Calculated properties

Compound, Symmetry, Case, Functional, Remark, Formation energy ΔEf with the Fermi level at the center of the bandgap [eV]
triclinic WSrON2, P1, "point defect V(N), 1a site at x = 0.26, y = 0.71, z = 0.74, in equilibrium with the competing phases the host would decompose into", r²SCAN with HSE06 band edges, further charges may be stable, -0.12